| Crystal | Symmetry | System | Method | Remark | Spin polarisation in the vicinity of the Fermi level [%] |
|---|---|---|---|---|---|
| MnCu3Al4(110) surface | No. 123 | d_slab = 4.1 Å | HSE06 | doubtful | -14.64 |